Within rev-vdW-DF2, BiS₄Sb in Cm, #8 is found to have a BiS₂–SbS₂ mixing energy (C2/m endmembers as reference) of 2.409 meV/atom.